Computed values

## CrAu₄ [#87], temp. 300 K
r2SCAN results
cubic anharmonic force as a percentage of the harmonic force at classical thermal displacements: 22
4ph percentage of the scattering rate of heat-carrying modes: 13
coherence contribution to lattice thermal conductivity in percent: 8

## trirhenium nonabromide [#166], temp. 300 K
r²SCAN+rVV10 results
cubic anharmonic force as a percentage of the harmonic force at classical thermal displacements: 15
4ph percentage of the scattering rate of heat-carrying modes: 12
coherence contribution to lattice thermal conductivity in percent: 11

## Bi₂TeSe₂ [#160], temp. 300 K
r²SCAN+rVV10 results
cubic anharmonic force as a percentage of the harmonic force at classical thermal displacements: 20
4ph percentage of the scattering rate of heat-carrying modes: 7
coherence contribution to lattice thermal conductivity in percent: 7

## Ga₃PSe₃ [#31], temp. 600 K
r2SCAN results
cubic anharmonic force as a percentage of the harmonic force at classical thermal displacements: 24
4ph percentage of the scattering rate of heat-carrying modes: 22
coherence contribution to lattice thermal conductivity in percent: 4

## HgIn₄P₄S [#160], temp. 300 K
r²SCAN+rVV10 results
cubic anharmonic force as a percentage of the harmonic force at classical thermal displacements: 19
4ph percentage of the scattering rate of heat-carrying modes: 26
coherence contribution to lattice thermal conductivity in percent: 1

## CoGa₃ [#136], temp. 300 K
r2SCAN results
cubic anharmonic force as a percentage of the harmonic force at classical thermal displacements: 18
4ph percentage of the scattering rate of heat-carrying modes: 16
coherence contribution to lattice thermal conductivity in percent: 18

## AgNiPd₂O₆ [#12], temp. 300 K
r²SCAN+U results
cubic anharmonic force as a percentage of the harmonic force at classical thermal displacements: 15
4ph percentage of the scattering rate of heat-carrying modes: 10
coherence contribution to lattice thermal conductivity in percent: 5

## CdZn₂Se₃ [#9], temp. 300 K
r²SCAN+rVV10 results
cubic anharmonic force as a percentage of the harmonic force at classical thermal displacements: 21
4ph percentage of the scattering rate of heat-carrying modes: 15
coherence contribution to lattice thermal conductivity in percent: 3

## La₃ScS₆ [#58], temp. 600 K
r2SCAN results
cubic anharmonic force as a percentage of the harmonic force at classical thermal displacements: 22
4ph percentage of the scattering rate of heat-carrying modes: 9
coherence contribution to lattice thermal conductivity in percent: 30

## ZrTiN2 [P4/mmm], at 300 K
r2SCAN results
cubic anharmonic force as a percentage of the harmonic force at classical thermal displacements: 12
4ph percentage of the scattering rate of heat-carrying modes: 9
coherence contribution to lattice thermal conductivity in percent: 1

## Zn2MnSe3 [Cc], at 300 K
r2SCAN results
cubic anharmonic force as a percentage of the harmonic force at classical thermal displacements: 22
4ph percentage of the scattering rate of heat-carrying modes: 16

## YVF7 [P21/c], at 300 K
r²SCAN+U results
cubic anharmonic force as a percentage of the harmonic force at classical thermal displacements: 18
4ph percentage of the scattering rate of heat-carrying modes: 13
coherence contribution to lattice thermal conductivity in percent: 27

## MgBeTe2 [Pmn21], at 300 K
r²SCAN+rVV10 results
cubic anharmonic force as a percentage of the harmonic force at classical thermal displacements: 19
4ph percentage of the scattering rate of heat-carrying modes: 12
coherence contribution to lattice thermal conductivity in percent: 0.00

## skutterudite CeRu₄As₁₂, temp. 300 K
r2SCAN results
cubic anharmonic force as a percentage of the harmonic force at classical thermal displacements: 14
4ph percentage of the scattering rate of heat-carrying modes: 7
coherence contribution to lattice thermal conductivity in percent: 3

## Na₂Y₂O(BO₃)₂ [#14], temp. 300 K
r2SCAN results
cubic anharmonic force as a percentage of the harmonic force at classical thermal displacements: 14
4ph percentage of the scattering rate of heat-carrying modes: 18
coherence contribution to lattice thermal conductivity in percent: 42

## Ti₂Cu [#139], temp. 300 K
r2SCAN results
cubic anharmonic force as a percentage of the harmonic force at classical thermal displacements: 13
4ph percentage of the scattering rate of heat-carrying modes: 12
coherence contribution to lattice thermal conductivity in percent: 2

## Sr₂PrSbO₆ [#14], temp. 600 K
r2SCAN results
cubic anharmonic force as a percentage of the harmonic force at classical thermal displacements: 21
4ph percentage of the scattering rate of heat-carrying modes: 20
coherence contribution to lattice thermal conductivity in percent: 39

## Mg₁₄CoVO₁₆ [#47], temp. 300 K
r²SCAN+U results
cubic anharmonic force as a percentage of the harmonic force at classical thermal displacements: 13
4ph percentage of the scattering rate of heat-carrying modes: 4

## Sr₄NF₅ [#71], temp. 300 K
r2SCAN results
cubic anharmonic force as a percentage of the harmonic force at classical thermal displacements: 21
4ph percentage of the scattering rate of heat-carrying modes: 11
coherence contribution to lattice thermal conductivity in percent: 9

## PtGeS [#29], temp. 300 K
r2SCAN results
cubic anharmonic force as a percentage of the harmonic force at classical thermal displacements: 12
4ph percentage of the scattering rate of heat-carrying modes: 3
coherence contribution to lattice thermal conductivity in percent: 0.00

## CaP₂N₄ [#9], temp. 300 K
r2SCAN results
cubic anharmonic force as a percentage of the harmonic force at classical thermal displacements: 11
4ph percentage of the scattering rate of heat-carrying modes: 7
coherence contribution to lattice thermal conductivity in percent: 4

## lanthanum oxysulphate [#15], temp. 600 K
r2SCAN results
cubic anharmonic force as a percentage of the harmonic force at classical thermal displacements: 19
4ph percentage of the scattering rate of heat-carrying modes: 19
coherence contribution to lattice thermal conductivity in percent: 24

## HfFeRuSn [#216], temp. 600 K
r2SCAN results
cubic anharmonic force as a percentage of the harmonic force at classical thermal displacements: 17
4ph percentage of the scattering rate of heat-carrying modes: 10
coherence contribution to lattice thermal conductivity in percent: 1

## FeAl(BO3)2 [R-3], at 600 K
r²SCAN+U results
cubic anharmonic force as a percentage of the harmonic force at classical thermal displacements: 17
4ph percentage of the scattering rate of heat-carrying modes: 7
coherence contribution to lattice thermal conductivity in percent: 6